Calculated properties

When SiHCl2 adsorbed on the Co/Si-terminated CoSi2(110) surface is calculated with rev-vdW-DF2, the d_min(Si–Co), adsorbate Si to surface Co is 2.27 Å, the minimum Si-Si bond length between adsorbate and surface is 2.35 Å, the d_min(H–Co), adsorbate H to surface Co is 1.59 Å, the longest Cl-Si bond length in the adsorbate is 2.07 Å and the r(Si–H) within the adsorbate is 1.69 Å.